Q: What does LAK give for a Ti vacancy in a stack of amorphous HfO2 between TiN(001) electrodes (in the interfacial atomic layer of the electrode at interface 1, 5 N and 1 O nearest neighbours, areal density 8.6×10¹³ cm⁻²) (remark: one site in one model; only its sign was checked against measurements)?
A: The shift of the electron barrier (positive if the effective work function rises) is 0.15 eV.